rhombohedral InCu₃O₂ (space group R-3m, rhombohedral), at 5 gigapascals by DFT-r2SCAN → electronic density of states near the Fermi level (within about 0.2 eV) 0.091 states/eV per atom, Drude plasma energy ħω_p averaged over directions 2.118 eV, bare in-plane plasma frequency ω_p,ab 2.384 eV, intraband plasma energy for polarisation parallel to the c axis 1.448 eV, ⟨ρλ⟩ (orientational average) 63.17 10⁻¹⁶ Ω m², bulk resistivity × MFP, basal plane 51.12 10⁻¹⁶ Ω m²
VWRhAg (space group Pmmm) by HSE12 → electronic density of states near the Fermi level (within about 0.2 eV) 0.408 states/eV per atom, average Fermi velocity 6.050 10⁵ m/s, G_H 107.2 GPa, Young's modulus (Voigt–Reuss–Hill average) 280.8 GPa, ν_VRH 0.310, longitudinal sound velocity v_l (polycrystalline) 5.525 km/s
monoclinic PdAu (space group C2/m, monoclinic) by WC → electronic density of states near the Fermi level (within about 0.2 eV) 0.876 states/eV per atom, average Fermi velocity 3.422 10⁵ m/s
tetragonal ZrTaAg (space group P4/nmm, tetragonal) by DFT-r2SCAN → electronic density of states near the Fermi level (within about 0.2 eV) 0.858 states/eV per atom, Drude plasma energy ħω_p averaged over directions 4.693 eV, bare in-plane plasma frequency ω_p,ab 5.073 eV, intraband plasma energy for polarisation parallel to the c axis 3.820 eV, ⟨ρλ⟩ (orientational average) 10.21 10⁻¹⁶ Ω m², bulk resistivity × MFP, basal plane 8.532 10⁻¹⁶ Ω m²
orthorhombic TiMoCu₂ (space group Imm2, orthorhombic) by DFT-HSE06 → electronic density of states near the Fermi level (within about 0.2 eV) 0.505 states/eV per atom, average Fermi velocity 3.506 10⁵ m/s
tetragonal VRu₂Zn (space group P4/mmm, tetragonal), at 16 gigapascals by PBEsol+SOC → electronic density of states near the Fermi level (within about 0.2 eV) 0.640 states/eV per atom, average Fermi velocity 3.561 10⁵ m/s
SrPdCuGe2 (space group I-4m2) by DFT-PBEsol → electronic density of states near the Fermi level (within about 0.2 eV) 0.477 states/eV per atom, G_H 34.75 GPa, Young's modulus (Voigt–Reuss–Hill average) 91.81 GPa, C11 144.8 GPa, C12 40.49 GPa, C13 68.80 GPa
trigonal Nb₆CN₂ (space group P312, trigonal) by DFT-r2SCAN → electronic density of states near the Fermi level (within about 0.2 eV) 0.315 states/eV per atom
monoclinic BaSrPtBr (space group P2₁/m, monoclinic) by HSEsol → electronic density of states near the Fermi level (within about 0.2 eV) 0.306 states/eV per atom, G_H 14.17 GPa, Young's modulus (Voigt–Reuss–Hill average) 37.18 GPa, ν_VRH 0.312, longitudinal sound velocity v_l (polycrystalline) 2.808 km/s, transverse sound velocity v_t of the polycrystalline aggregate 1.468 km/s
hexagonal ScCu₂Al₃ (space group P6/mmm, hexagonal) by HSE03 → electronic density of states near the Fermi level (within about 0.2 eV) 0.248 states/eV per atom
tetragonal ScTiRh (space group P4/nmm, tetragonal), lattice fixed to that of ScTiCu by DFT-HSE06 → electronic density of states near the Fermi level (within about 0.2 eV) 0.408 states/eV per atom
tetragonal LaTiNiAs₂ (space group I-4m2, tetragonal) by r2SCAN-L → electronic density of states near the Fermi level (within about 0.2 eV) 0.984 states/eV per atom
hexagonal Cu₃Rh (space group P6₃/mmc, hexagonal) by WC → electronic density of states near the Fermi level (within about 0.2 eV) 0.851 states/eV per atom
tetragonal CaCuAl (space group I4/mmm, tetragonal) by LDA (VWN) → electronic density of states near the Fermi level (within about 0.2 eV) 0.369 states/eV per atom
trigonal TiMnTe₄ (space group P-3m1, trigonal), at 1.5 gigapascals by DFT-r2SCAN → electronic density of states near the Fermi level (within about 0.2 eV) 0.497 states/eV per atom, DOS spin polarization near E_F 49.75 %, highest spin magnetic moment among all atomic sites 3.564 μB
orthorhombic WMoRuNi (space group Pmmm, orthorhombic) by DFT-r2SCAN → electronic density of states near the Fermi level (within about 0.2 eV) 0.554 states/eV per atom, average Fermi velocity 5.226 10⁵ m/s, Drude plasma energy ħω_p averaged over directions 6.103 eV, ⟨ρλ⟩ (orientational average) 8.260 10⁻¹⁶ Ω m²